Simulation summary

Mn₃Ni₂Be₂₀Al₅ (space group No. 5) | GGA-PBEsol | shear modulus 146.2 GPa | E-modulus 332 GPa